Simulation summary

crystal, symmetry, system, functional, remark, result
InGaAlSb3, P3m1, -, PBE+D2, -, volume 30 A^3/atom
trigonal VMoS2Se2, P3m1, -1.5% biaxial strain parallel to (0001), PBE+D3(BJ), "doubtful: the average over energy may be far from the value at the Fermi level itself, and can even change the other way", density of states N(E) averaged over approximately EF ± 0.2 eV 0.291 states/eV per atom; degree of spin polarisation around EF -26.03 %
cubic SnMg2Cd, F-43m, -, PET-OMat-S (machine-learned potential), -, elastic tensor component C11 35.44 GPa; elastic tensor component C12 46.16 GPa; elastic tensor component C44 13.25 GPa
orthorhombic TiBi2ZnO6, Amm2, -, HSE06, -, calculated band-gap energy 4.0 eV